Simulation summary

TaWSe2Te2 in P3m1 ((0001) biaxial strain, ε = +0.75%) was studied in DFT-LDA, where its calculated energy gap equals 0.00 eV. Within WC, the indium copper sulfide InCuS2 in P3m1 is found to have a calculated energy gap of 0.17 eV. Experimentally, InCuS2 (I-42d) has a band gap of 1.53 eV (bulk).